Formula  Space group  System  Functional  Density of states within about 0.4 eV of the Fermi level [states/eV per atom]  Spin polarisation near the Fermi level [%]  Net spin moment of the cell [μB]  Largest spin moment on one atom [μB]
Mn3Ir2Pt10Ga  P4mm  pair in the middle configuration  HSEsol  0.498  12.24  13.81  4.335